Computed values

Sr₆CdHf(BO₃)₆ (R-3, rhombohedral) by HSE -> energy of formation -2.9 eV/atom
SrCa₂(PO₄)₂ (R-3, rhombohedral) by HSE -> energy of formation -3.0 eV/atom
BaIn₂Bi (Cmcm, orthorhombic) by r2SCAN+rVV10 -> energy of formation -0.6 eV/atom
La2Ni3 (Cmce) by r²SCAN -> energy of formation -0.3 eV/atom
Pt₄Ag₇ (Cm, monoclinic) by r²SCAN -> energy of formation 0.0 eV/atom
LaGaSn (P3m1, trigonal) by r2SCAN+rVV10 -> energy of formation -0.8 eV/atom
TiNbB₄ (P6/mmm, hexagonal) by r²SCAN -> energy of formation -1.0 eV/atom
ordered Mg₀.₅Cd₀.₅ (Pm-3m, cubic) by r2SCAN+rVV10 -> energy of formation -0.1 eV/atom; vs experiment: CdMg (Pmma): formation enthalpy -16.7 kJ/mol (298 K)
In₂Te (R-3m, rhombohedral) by r2SCAN+rVV10 -> energy of formation -0.2 eV/atom; vs experiment: In2Te (phase not stated): formation enthalpy -19 kcal/mol, or -0.275 eV/atom (298 K)
1T-PdSe2 (P-3m1) by r²SCAN -> energy of formation -0.3 eV/atom
CaMg₄Au₂ (P4₂/mnm, tetragonal) by r²SCAN -> energy of formation -0.5 eV/atom
Ag₂SiTe₂Se (Cmc2₁, orthorhombic) by r²SCAN -> energy of formation -0.2 eV/atom
Ti3Pt2Zn (Pmma) by r²SCAN -> energy of formation -0.8 eV/atom
iron(II) dithionate (FeS₂O₆) (P-1, triclinic) by r2SCAN+U -> energy of formation -1.4 eV/atom
Sc6MoO12 (R-3) by HSE -> energy of formation -3.3 eV/atom
Hf₄GaGe (I422, tetragonal) by r²SCAN -> energy of formation -0.6 eV/atom
La₄MgTi₃O₁₂ (P-1, triclinic) by r²SCAN -> energy of formation -3.5 eV/atom
Mn₆CoOs (Cmmm, orthorhombic) by r²SCAN -> energy of formation -0.1 eV/atom
Sc4In3Al (P4/mmm) by LDA -> energy of formation -0.5 eV/atom
Hf₅ZnSb₃ (P6₃/mcm, hexagonal) by r²SCAN -> energy of formation -0.6 eV/atom
Zr₆N (P-31m, trigonal) by r²SCAN -> energy of formation -0.6 eV/atom
Zr₄BN₂ (R-3m, rhombohedral) by r²SCAN -> energy of formation -1.4 eV/atom
Ni₃Pt₂B₂ (C2/c, monoclinic) by r²SCAN -> energy of formation -0.2 eV/atom
CsSmCdSe3 (Cmcm) by r²SCAN -> energy of formation -1.6 eV/atom
CuFe₂Ti₃(PO₄)₆ (P1, triclinic) by r2SCAN+U -> energy of formation -2.5 eV/atom
Ga₂TiO₅ (P2₁/c, monoclinic), without spin polarization by r²SCAN -> energy of formation -2.4 eV/atom
MgW₃N₄ (Pm-3m, cubic) by r²SCAN -> energy of formation -0.2 eV/atom
Hg5Se4S (R3m) by r2SCAN+rVV10 -> energy of formation -0.2 eV/atom
Zr₂Co₂In (P4/mbm, tetragonal) by r²SCAN -> energy of formation -0.3 eV/atom
AlTi₂O₅ (Cmcm, orthorhombic) by r2SCANh -> energy of formation -3.3 eV/atom
BaZr₄S₈ (R-3m, rhombohedral) by r²SCAN -> energy of formation -2.0 eV/atom
Th₄SbTe₃ (P4/mmm, tetragonal) by r2SCAN+rVV10 -> energy of formation -1.2 eV/atom